First-principles data

At the DFT (r2SCAN) level, interstitial Cl in YAG (Y3Al5O12) (space group Ia-3d) (remark: the guest may have taken a host atom's site) shows a nearest-neighbor Cl-Al distance (charge state +2) of 2.31 angstrom, a nearest-neighbor Cl-Al distance (charge state +1) of 2.26 angstrom and a nearest-neighbor Cl-Al distance (charge state 0) of 2.28 angstrom.